Computed values

- gas-phase DEA reaction SiOBr₂ + e⁻ → SiBr₂ + O⁻: PBE0-D3(BJ)//ωB97X-D3(BJ) (remark: not checked against measurements) thermochemical threshold Eth(0 K) 3.95 eV
- isolated neutral B–Hf diatomic system, lowest electronic state found, relative to the separate atoms: scalar-relativistic CCSD(T) (remark: not checked against measurements; lacks spin-orbit coupling, which matters here) two-body interaction energy at 1.5 Å separation 2.061 eV, two-body interaction energy at 1.8 Å separation -1.474 eV
- P21/c Hf₀.₅Zr₀.₅O₂ with 6.25% of the cations replaced by Ce, clamped to the polar phase's (001) plane at -3% biaxial strain, in its own lowest orientation, one quasi-random Hf15Zr15Ce2O64 cell: GGA-PBEsol (remark: not checked against measurements) mean static dielectric constant at fixed strain 19.2, static ε^S33 in the film frame, long axis along the normal and twofold axis in the plane 16.5, average high-frequency dielectric constant ε∞ 5.32, lowest principal static κ at fixed strain 16.3, intermediate principal component of the static permittivity tensor (clamped) 19.8, largest principal low-frequency dielectric constant, clamped (fixed strain) 21.3
- substitutional vanadium at the Mo site with an adjacent H adatom in free-standing monolayer 2H-MoTe₂: HSE (remark: the same atoms are lower as another defect; may be a broken-symmetry spin state; such sites, shapes and spins missed their lab check) net spin magnetic moment (q = 0) 0.0 Bohr magnetons, net spin magnetic moment (q = -1) 1 Bohr magnetons, net spin magnetic moment (q = -2) 2 Bohr magnetons
- an isolated pair of neutral O and W atoms, lowest electronic state found, classical scattering by the repulsive part of the potential, by centre-of-mass energy: scalar-relativistic LDA (remark: not checked against measurements) momentum-transfer cross section at 100 eV 2.68 Å², momentum-transfer cross section at 300 eV 1.71 Å², momentum-transfer cross section at 1000 eV 0.911 Å², momentum-transfer cross section at 3000 eV 0.445 Å²
- amorphous SiO2 with 4.1 OH per nm², band of the bend of SiH bonded to two Cl and O (mixed with the skeletal bend at SiH bonded to two Cl and O; the higher in wavenumber of 2 such; one mode per cell) at the reacting site before the step O-SiHCl2* + H2O → O-SiHCl(OH)* + HCl (earlier: SiHCl3 binds at O-H and loses Cl as HCl), 1.5 nm² cell: GGA-PBEsol (remark: not checked against measurements; one small patch, and a learned potential made the glass) integrated IR absorption intensity per cell, polarised along the surface normal 7.7 km/mol
- isolated neutral He–Na diatomic system, lowest electronic state found, relative to the separate atoms: scalar-relativistic Hartree-Fock (remark: not checked against measurements) two-body interaction energy at 2 Å separation 0.367 eV, two-body interaction energy at 2.2 Å separation 0.268 eV, two-body interaction energy at 2.4 Å separation 0.205 eV, two-body interaction energy at 2.6 Å separation 0.158 eV, two-body interaction energy at 2.8 Å separation 0.122 eV, two-body interaction energy at 3 Å separation 0.092 eV
- gas-phase reaction HfCpCl3 + SiF(OSiH3)3 → HfCl3F + Si(OSiH3)3(cyclo[CHCHCHCHCH]), second reactant: a molecular model of a fluoride; surface modeled: silica: transition-state theory with Eckart tunneling on ωB97M-V//ωB97X-D3(BJ) (remark: not checked against measurements) base-10 logarithm of the high-pressure-limit probability of reaction per collision at 100 °C -31.4, base-10 logarithm of the high-pressure-limit probability of reaction per collision at 200 °C -26.4, base-10 logarithm of the high-pressure-limit probability of reaction per collision at 300 °C -23.1, base-10 logarithm of the high-pressure-limit probability of reaction per collision at 400 °C -20.8
- the gas-phase dissociative electron attachment e⁻ + Zr(NH2)(NMe2)2 → Zr(NH2)(NMe2)⁻ + NMe2: B2GP-PLYP-D3(BJ)//ωB97X-D3(BJ) (remark: not checked against measurements; spin-contaminated) thermochemical threshold Eth(0 K) 3.67 eV
- substitutional Pd at the Ni site 0.3 Å below the Ni/Si-terminated NiSi(111) surface, axes b < a < c: RPBE on rescaled rev-vdW-DF2 geometries (remark: the same calculation in rev-vdW-DF2 missed its lab check on pure metals) substitution energy of Pd for Ni relative to solid Pd and ferromagnetic bulk Ni -0.28 eV, energy change on moving the impurity to this site from an equivalent site 4.0 Å below the surface -0.48 eV
- amorphous InGaZnO4 (cooled at 3 K/ps), In atom (bonded to 6 O; 2.68 Å from the defect) at interstitial H (charge +1; as a hydroxyl; nearest metals Ga at 2.5 Å, Ga at 2.5 Å, In at 2.7 Å, In at 2.7 Å and In at 3.0 Å): HSE06 on r2SCAN geometries (remark: such values missed their lab check, which had only other elements; a learned potential made the glass; the sign means little, as η is near 1) quadrupole coupling constant C_Q of ¹¹⁵In 259 MHz
- an isolated pair of neutral Mn and Co atoms, lowest electronic state found, head-on collision, by centre-of-mass energy: scalar-relativistic LDA (remark: not checked against measurements) r_min(E = 1 eV) 1.448 Å, r_min(E = 3 eV) 1.388 Å, r_min(E = 10 eV) 1.257 Å, r_min(E = 30 eV) 1.098 Å, r_min(E = 100 eV) 0.896 Å, r_min(E = 300 eV) 0.701 Å
- Si(111), with one CH3 on each top Si atom, etch step (*Si)3Si(CH3) + HF(g) + HF(g) → (*Si)2SiF(CH3) + *SiH + HF(g) (HF breaking the Si-Si back bond, with a second HF as the proton's relay), 1.15 nm² cell: rev-vdW-DF2//r2SCAN+rVV10 (remark: not checked against measurements; a better way to the gas may need less) desorption energy of the gas-phase product 0.29 eV
- H loss from SiH₂N(C(CH₃)(NCH(CH₃)₂))(CH(CH₃)₂)* on Cu(111) to give SiHN(C(CH₃)(NCH(CH₃)₂))(CH(CH₃)₂)* and H*: optB88-vdW//rev-vdW-DF2 (remark: the same calculation in rev-vdW-DF2 missed its lab check) intrinsic activation energy of the surface step, from the adsorbed reactant 0.60 eV
- Al₃Ti (I4/mmm), Na dopant on a Ti site, rich limits set by the pure elements or spontaneous vacancies, ignoring other compounds: r²SCAN (remark: not checked against measurements) E_sol(Na), Ti-rich, μ_Na = E_bulk(Na) 3.02 eV, E_sol(Na), Al-rich, μ_Na = E_bulk(Na) 1.28 eV
- gaseous MnOF2, name: difluorooxomanganese: r2SCAN-D4//ωB97X-D3(BJ) (remark: not checked against measurements) ionization energy without geometry relaxation 11.12 eV, ionization energy (adiabatic) 10.94 eV, electron affinity (adiabatic) 2.54 eV, anion vertical electron detachment energy (VEDE) 3.34 eV